rev-vdW-DF2//r2SCAN+rVV10 gives the reaction H2O(g) → O(surface) + H2(g) on O/InP(110) with 2.0 O atoms nm⁻² adsorbed on the originally clean surface (lateral cell area of 1.47 nm²) (remark: r2SCAN+rVV10 missed its lab check on metals; a rebuilt layer, which a real surface needn't reach) a mean reaction energy (from zero up to this coverage) of -0.37 eV. rev-vdW-DF2//r2SCAN+rVV10 gives the reaction 1/2 H2(g) → H(surface) on rutile-type SnO2(110) with an adsorbed coverage of 9.3 H per nm² on the initially bare surface (lateral cell area of 1.29 nm²) (remark: not checked against measurements; a rebuilt layer, which a real surface needn't reach; sensitive to the slab's thickness) a mean reaction energy (from zero up to this coverage) of -0.66 eV and a mean reaction energy (from 6.2 per nm² up to this coverage) of -0.36 eV. RPBE//r2SCAN+rVV10 predicts that the reaction F(g) → F(surface) on O-precovered W(110) (θ_O = 0.5 ML, 2×1, threefold hollows) after F adsorption to a coverage of 21.2 nm⁻² (lateral cell area of 1.13 nm²) (remark: r2SCAN+rVV10 missed its lab check; a rebuilt layer, which a real surface needn't reach) has a mean reaction energy (from zero up to this coverage) of -3.98 eV. RPBE//r2SCAN+rVV10 gives the reaction 1/2 S2(g) → S(surface) on initially bare Rh(100), after adsorbing 13.9 S per nm² (1.15 nm² cell) (remark: r2SCAN+rVV10 missed its lab check; a rebuilt layer, which a real surface needn't reach; r2SCAN+rVV10's magnetism here may be an artefact) a mean reaction energy (from zero up to this coverage) of -1.75 eV and a mean reaction energy (from 10.5 per nm² up to this coverage) of -0.76 eV.